First-principles data

Crystal	Case	Functional	Remark	Result
Hf-doped InGaZnO₄ (R3m, 25% of In sites substituted, 3.1×10²¹ cm⁻³)	ordered uncharged dopants in a crystal with separate gallium and zinc layers, r2SCAN-optimized lattice of the undoped material, spin-orbit effects ignored	TASK on r²SCAN geometries	the same calculation in HSE06 missed its lab check	Fermi level above the valence band edge 4.441 eV; rise of the absorption edge 1.779 eV; optical effective mass of the electrons 0.702 m_e; unscreened plasma energy 2.45 eV
gaseous BEt2Cl	name: chlorodiethylborane	ωB97M-V//ωB97X-D3(BJ)	-	change in the cation's energy on relaxing from the neutral's geometry -0.56 eV
isolated Co adatom at the A step of stepped Cu(111) (square microfacet)	-	r²SCAN+rVV10	this method missed its lab check on barriers	hopping barrier on the upper terrace 0.041 eV; hopping barrier along the step's foot 0.335 eV; barrier for descending the step by a hop, from its upper edge 0.692 eV; Ehrlich-Schwoebel barrier by a hop (descent saddle less terrace saddle) 0.649 eV; barrier for descending the step by exchange, from its upper edge 0.372 eV; Ehrlich-Schwoebel barrier by exchange (descent saddle less terrace saddle) 0.329 eV
C₂H₄ adsorbed on RhSi(011) (MnP type, b < a < c setting) with Si termination	-	optB88-vdW//rev-vdW-DF2	the same calculation in rev-vdW-DF2 missed its lab check	adsorption energy (negative if bound) -1.08 eV; formation energy (against CH4(g) and H2(g)) 1.24 eV